hybrid DFT (HSE06) predicts that the Cr_B defect in boron nitride (F-43m, #216) (total magnetization (μB): 2 for q = +1, 3 for q = 0) has a transition level above valence band (+1/0) of 2.78 eV and a transition level below conduction band (+1/0) of 3.01 eV.
DD-RSH-CAM predicts that the Fe_Zr defect in ordered Hf0.5Zr0.5O2 (P-1, #2) (chemically ordered alloy) (remark: not converged with the cell's size; less sure for a partly filled d or f shell; a charge may not be stable; the carriers may be the host's own; this method missed its lab check) has a transition level above valence band (-2/-3) of 6.45 eV and a transition level below conduction band (-2/-3) of 0.08 eV.
DD-r2SCAN predicts that the Al_Si–Ti_Hf center in zircon-type hafnium(IV) silicate (charge-state-specific ground-state geometry) (remark: not checked against measurements) has a transition level above valence band (+1/0) of 1.00 eV, a pressure coefficient of the transition level's height above the valence band (+1/0) of -3 meV/GPa and a pressure coefficient of the transition level's depth below the conduction band (+1/0) of 27 meV/GPa.
DD-RSH-CAM gives the Pd_Si defect in zircon (ZrSiO4) (remark: less sure for a partly filled d or f shell; the carriers may be the host's own; a charge may not be stable) a transition level above valence band (+2/+1) of 0.44 eV and a transition level below conduction band (+2/+1) of 7.56 eV.
DFT (r2SCAN) gives Pb on Zn's site in zinc-blende ZnS (F-43m) (net spin 0 μB at charge +2 and 1 μB at charge +1) (remark: this method missed its lab check) a transition level above valence band (+2/+1) of 0.12 eV and a transition level below conduction band (+2/+1) of 2.59 eV.
HSE06 on r2SCAN geometries gives a single interstitial La atom in a-CaMgSi2O6 (averaged over the lowest-energy site in each cell) (remark: not checked against measurements; a learned potential made the glass) a transition level above valence band (+3/+1) of 4.06 eV.
DD-r2SCAN gives the Be_Al–Zr_Al center in aluminium nitride (charge-state-specific ground-state geometry) (remark: not checked against measurements) a transition level above valence band (0/-1) of 5.55 eV, a pressure coefficient of the transition level's height above the valence band (0/-1) of 13 meV/GPa and a pressure coefficient of the transition level's depth below the conduction band (0/-1) of 31 meV/GPa.
HISS gives the C_La defect in A-type lanthanum sesquioxide (total magnetization (μB): 2 for q = +3, 1 for q = +2) (remark: the same atoms are lower as another defect; the host itself traps this carrier about as well; this method missed its lab check) a transition level above valence band (+3/+2) of 1.04 eV and a transition level below conduction band (+3/+2) of 4.86 eV.
r2SCAN+rVV10 predicts that substitutional Ni on the W site next to S vacancy in freestanding 2H-WS2 monolayer (remark: such values missed their lab check) has a transition level above valence band (-1/-2) of 2.51 eV, a transition level below conduction band (-1/-2) of -0.54 eV and a transition level relative to the vacuum level (-1/-2) of -3.44 eV.
G0W0@r2SCAN + r2SCAN relaxation energies gives the Pb_Ca defect in cubic calcium difluoride (remark: spin-orbit coupling matters here, and is left out; the host's gap may be too narrow; not converged with the cell's size; not checked against measurements) a transition level above valence band (0/-2) of 9.98 eV.
r2SCAN+rVV10 on r2SCAN geometries predicts that a single interstitial Al atom in a-La2Hf2O7 (averaged over the lowest-energy site in each cell) (remark: not checked against measurements; a learned potential made the glass; charge or spin leaves the guest in some cells; a charge between them is left out, as it didn't stay on the guest) has a transition level above valence band (+3/+1) of 3.55 eV.
hybrid DFT (HSE06) predicts that Re on Bi's site in BiSbTe3 (P2/m) (an ordered alloy) (remark: an unsure finite-size correction; spin-orbit coupling matters here, and is left out; less sure for a partly filled d or f shell; this method missed its lab check) has a transition level above valence band (+1/0) of 0.45 eV and a transition level below conduction band (+1/0) of 0.19 eV.
HISS predicts that the Se_O defect in zinc monoxide (total magnetization (μB): 1 for q = +1, 0 for q = 0) (remark: this method missed its lab check) has a transition level above valence band (+1/0) of 0.69 eV and a transition level below conduction band (+1/0) of 2.77 eV.
HSE06 on r2SCAN geometries gives an extra Co atom in amorphous SiOₓ with x = 1.75 (averaged over the lowest-energy site in each cell) (remark: not checked against measurements; the glass is a bond-switching model) a transition level above valence band (+2/+1) of 1.24 eV and a transition level above valence band (+1/0) of 3.36 eV.
hybrid DFT (HSE06) predicts that the C_Si–H_i center in alpha-quartz silicon(IV) oxide (total magnetic moment 1 μB for q = 0 and 0 μB for q = -1, metastable configuration at q = 0) (remark: one charge is never the lowest (negative U)) has a transition level above valence band (0/-1) of 4.59 eV and a transition level below conduction band (0/-1) of 3.23 eV.
DD-RSH-CAM gives the Li_B defect in cubic boron monoarsenide (F-43m, #216) (remark: a charge may not be stable) a transition level above valence band (+1/0) of 0.39 eV, a transition level below conduction band (+1/0) of 1.40 eV, a transition level above valence band (0/-1) of 0.43 eV and a transition level below conduction band (0/-1) of 1.37 eV.
DD-RSH-CAM gives the Pd_Ge defect in ordered GeSe0.25S0.75 (P-1, #2) (at the 2i position of the ordered alloy, a site surrounded by 2 S and 1 Se atoms at 2.48 Å on average) (remark: less sure for a partly filled d or f shell) a transition level above valence band (0/-1) of 0.57 eV, a transition level below conduction band (0/-1) of 1.00 eV, a transition level above valence band (-1/-2) of 1.00 eV and a transition level below conduction band (-1/-2) of 0.57 eV.
HISS gives N on O's site next to interstitial H in β-Ga2O3 (C2/m) (on the O site with 3 Ga neighbours at a mean 1.91 Å, net spin 1 μB at charge +3 and 0 μB at charge +2, in a metastable form at charge +2) (remark: the pair isn't bound at some charges; this method missed its lab check) a transition level above valence band (+3/+2) of 2.61 eV and a transition level below conduction band (+3/+2) of 2.78 eV.
r2SCAN with HSE06 band edges gives the P_Al defect in luzonite Ga0.75Al0.25As (P-43m, #215) (chemically ordered alloy) a transition level above valence band (+2/+1) of 0.72 eV, a transition level below conduction band (+2/+1) of 0.96 eV, a transition level above valence band (+1/0) of 1.03 eV and a transition level below conduction band (+1/0) of 0.64 eV.
DD-RSH-CAM predicts that the B_O defect in sinoite (disilicon dinitride oxide) (remark: an unsure finite-size correction; the carriers may be the host's own; a charge may not be stable; the host's gap may be too wide) has a transition level above valence band (+5/+3) of 0.74 eV and a transition level below conduction band (+5/+3) of 7.39 eV.
DD-RSH-CAM gives the Co_Si defect in silicon carbodiimide nitride (Aea2, #41) (remark: less sure for a partly filled d or f shell; this method missed its lab check) a transition level above valence band (+1/0) of 1.06 eV, a transition level below conduction band (+1/0) of 6.40 eV, a transition level above valence band (0/-1) of 1.67 eV, a transition level below conduction band (0/-1) of 5.79 eV, a transition level above valence band (-1/-2) of 3.52 eV and a transition level below conduction band (-1/-2) of 3.93 eV.
HISS predicts that the Hf_Si–V_N center in beta-trisilicon tetranitride (N site surrounded by 3 Si atoms averaging 1.73 Å away, m_tot(q = 0) = 1 μB, m_tot(q = -1) = 0 μB) (remark: this method missed its lab check) has a transition level above valence band (0/-1) of 3.43 eV and a transition level below conduction band (0/-1) of 3.20 eV.
HSE06 + a hydrogenic model with r2SCAN's band mass predicts that the Al_Cd defect in cadmium(II) telluride (remark: spin-orbit coupling matters here, and is left out; this method missed its lab check) has a transition level above valence band (+1/0) of 1.56 eV and a transition level below conduction band (+1/0) of 0.01 eV. When CdTe (F-43m) is measured, the defect level below the conduction band is 0.014 eV (for Al, donor on Cd site) and the defect level below the conduction band is 0.014 eV (for Al, donor, substitutional).
G0W0@r2SCAN + r2SCAN relaxation energies gives interstitial Au in rhombohedral YOF (R-3m) (remark: a lower state may be missing; spin-orbit coupling matters here, and is left out; less sure for a partly filled d or f shell; an unsure finite-size correction; the host's gap may be too narrow; not converged with the cell's size; not checked against measurements) a transition level above valence band (+3/+1) of 1.44 eV.
hybrid DFT (HSE06) gives Sr on In's site in InAlP2 (P-4m2) (remark: not checked against measurements) a transition level above valence band (0/-1) of 0.39 eV and a transition level below conduction band (0/-1) of 1.88 eV.
HISS gives interstitial Fe in wurtzite GaN (P63mc) (net spin 4 μB at charge +2 and 3 μB at charge +1) (remark: this method missed its lab check) a transition level above valence band (+2/+1) of 2.14 eV and a transition level below conduction band (+2/+1) of 1.92 eV.
DD-RSH-CAM gives the Ta_Ge defect in germanium (remark: an unsure finite-size correction; spin-orbit coupling matters here, and is left out; less sure for a partly filled d or f shell; this method missed its lab check) a transition level above valence band (0/-1) of 0.28 eV and a transition level below conduction band (0/-1) of 0.44 eV.
r2SCAN with HSE06 band edges gives the Ca_Be defect in wurtzite beryllium monoxide (P6_3mc, #186) (remark: the carriers may be the host's own; the host's gap may be too narrow; the carriers probably lie mostly on the host's atoms) a transition level above valence band (0/-2) of 9.05 eV and a transition level below conduction band (0/-2) of 0.52 eV.
r2SCAN+rVV10 predicts that an adatom of Sn on free-standing monolayer 1T-HfS2 (remark: a carrier spreads over the cell; such values missed their lab check) has a transition level above valence band (+2/+1) of 0.99 eV, a transition level below conduction band (+2/+1) of 0.64 eV, a transition level relative to the vacuum level (+2/+1) of -5.72 eV, a transition level above valence band (+1/0) of 1.35 eV, a transition level below conduction band (+1/0) of 0.28 eV and a transition level relative to the vacuum level (+1/0) of -5.36 eV.
G0W0@r2SCAN + r2SCAN relaxation energies gives the W_i defect in rhombohedral lanthanum aluminium oxide (R-3c, #167) (remark: a lower state may be missing; spin-orbit coupling matters here, and is left out; less sure for a partly filled d or f shell; r2SCAN misplaces the host's 4f levels; the host's gap may be too narrow; not converged with the cell's size; not checked against measurements) a transition level above valence band (0/-1) of 4.71 eV.
hybrid DFT (HSE06) gives the Lu_Hf–Lu_Hf center in monoclinic hafnium(IV) oxide (total magnetization (μB): 1 for q = +1, 0 for q = 0) (remark: the host itself traps this carrier about as well) a transition level above valence band (+1/0) of 0.47 eV and a transition level below conduction band (+1/0) of 5.25 eV.
HISS predicts that the Pt_i defect in α-aluminum(III) oxide (total magnetization (μB): 0 for q = +4, 1 for q = +3) (remark: the same atoms are lower as another defect; an unsure charge correction; this method missed its lab check) has a transition level above valence band (+4/+3) of 2.77 eV and a transition level below conduction band (+4/+3) of 6.67 eV.